DFT results

DFT (r2SCAN) predicts that YScGeSiO7 [P1] (remark: doubtful) has a hole effective mass (harmonic mean over directions) of 2.507 m_0.